F-43m InSb(100) on P4/nmm BaHBr(001) by r2SCAN+rVV10 with HSE06 band edges => VBM of the film relative to the substrate 2.21 eV, CBM of the film relative to the substrate -1.78 eV
Mg2ZnSeS2 (space group Cmc21), (310) surface by r2SCAN meta-GGA => specific surface energy 0.5 J/m2
Zn deposited on BeTe(110) by r2SCAN meta-GGA => specific interfacial energy 0.449 J/m2
CaZnF4(001)/Gd2Ti2O7(100) heterointerface by r2SCAN+rVV10 with HSE06 band edges (remark: 4f levels left out) => VBM of the film relative to the substrate -3.30 eV, CBM of the film relative to the substrate 0.0292 eV
F-43m ZnTe(100) on P4/n SrBr2(001) by r2SCAN+rVV10 => interfacial work of separation 0.283 J/m2, shortest interfacial contact distance 2.41 Å, interface dipole 0.486 eV
Ir(100)/ScAl3(100) interface by r2SCAN+rVV10 => interfacial work of separation 5.31 J/m2, shortest interfacial contact distance 2.41 Å, contact potential difference V_CPD 1.30 eV
hexagonal GaN(10-10)/Ba2ZrS4(001) interface by r2SCAN+rVV10 => interfacial work of separation 1.41 J/m2, shortest interfacial contact distance 2.41 Å, interface dipole 1.77 eV
Ta6C2N (space group Pbcn, no. 60) by r2SCAN meta-GGA => volume per atom 14 Å^3/atom